[ωB97X-D3(BJ)] gas-phase protolysis WHCp2Cl + HCl → WCp2Cl2 + H2: new W–Cl bond length in the first product = 2.44 Å, Mayer bond order of the first product's new tungsten–chlorine bond = 0.88, net atomic charge of W in the first product by Hirshfeld partitioning = 0.34 e, length of the new H-H bond in the second product = 0.76 Å, Mayer bond order (MBO) of the H–H bond formed in the second product = 1.00